Simulation summary

formula & space group & functional & net spin moment [μ_B/atom] \\
\hline
Y3C5 & P4/mmm & DFT-r2SCAN & 0.00 \\
orthorhombic Ta$_{3}$Mo$_{2}$B$_{2}$ & Cmmm, orthorhombic & DFT-r2SCAN & 0.00 \\
cubic ZrTi$_{3}$Fe$_{4}$Sb$_{4}$ & P$\bar{4}$3m, cubic & DFT-r2SCAN & 0.33 \\
Hf5AlSn3 & P63/mcm & DFT-r2SCAN & 0.00 \\
RaLaFe2O5 & P4/mmm & DFT-r2SCAN & 0.00 \\
Ir3ZnGa2 & P4/mmm & DFT-PBEsol & 0.00 \\
NiAs-type VTe & P63/mmc & r2SCAN+rVV10 & 0.00 \\
orthorhombic ScTi$_{14}$Re$_{5}$OsB$_{18}$ & Amm2, orthorhombic & DFT-PBEsol & 0.00 \\